Calculated properties

Q: What does r2SCAN+rVV10 give for bis(cyclopentadienyl)cobalt adsorbed on a full inhibitor layer of (dimethylamino)trimethylsilane (bound by SiMe3(NMe2) → SiC5H14N* + ½ H2; 2.0 per nm²), less one molecule per cell, on bare cobalt(0001) (lateral cell area: 1.47 nm²)?
A: The nearest-neighbour distance from the molecule's H to surface Co is 2.81 angstrom, the precursor Co height above the top non-hydrogen atom of the undisturbed layer is -0.5 angstrom and the net Bader charge of the adsorbed molecule is 0.21 e.